Calculated properties

DFT-PBEsol run on Cu [Fm-3m], atomic Si adsorbate on the (111)-oriented surface, unreconstructed vicinal (332), close-packed B-type steps (triangular microfacet), terrace width 11.7 Å, one Si per 7.6 Å of step length, Si at a step site bound to 1 step-foot, 2 step-edge and 2 terrace Cu (remark: converged only to about 0.04 eV) finished: change in work function (Φ − Φ_clean) = 0.15 eV